formula & case & theory & remark & result \\
\hline
beta1-Cu$_3$Al & - & PBEsol & not checked against measurements; the lattice has imaginary phonons at 295 K in one or more functionals & spin-summed Fermi surface area 43.0 Å⁻²; v$_F$ (Fermi-surface average) 12.1 ×10⁵ m/s; Fermi-level DOS per atom 0.266 states/(eV atom) \\
an isolated pair of neutral Tc and Hf atoms & lowest electronic state found, classical scattering by the repulsive part of the potential, Hf striking Tc at rest, by laboratory energy & scalar-relativistic r2SCAN & not checked against measurements & nuclear stopping cross-section S$_n$(E) at E = 282 eV 591 eV Å²; nuclear stopping cross-section S$_n$(E) at E = 847 eV 1210 eV Å²; nuclear stopping cross-section S$_n$(E) at E = 2823 eV 2430 eV Å²; nuclear stopping cross-section S$_n$(E) at E = 8469 eV 4110 eV Å² \\
Cl-covered Si(001)-2×1 & reaction H2(g) + Cl* → H* + HCl(g) (exchange with a surface group; the two bonds swap partners) at a surface Si atom, 2.36 nm² cell & RPBE//r2SCAN+rVV10 & not checked against measurements & E$_{ads}$ before reaction (negative = bound) 0.01 eV; reaction energy ΔE, separated reactants → separated products 0.49 eV; pre-desorption reaction energy, from separated reactants to adsorbed products 0.54 eV; E$_{des}$ of the gaseous product -0.05 eV \\
amorphous In-Ga-Zn oxide (In:Ga:Zn = 4:1:1) & O atom (bonded to 3 In and 1 Ga; 2.48 Å from the defect) at an O vacancy (charge 0; the missing O was bonded to 2 In and 2 Ga; nearest metals Ga at 1.5 Å, Ga at 1.7 Å, In at 2.3 Å, In at 2.4 Å and Ga at 3.4 Å) & LAK on r2SCAN geometries & such values missed their lab check; a learned potential made the glass; the structure isn't a minimum in HSE06 & C_Q (e²qQ/h) of ¹⁷O 2.86 MHz \\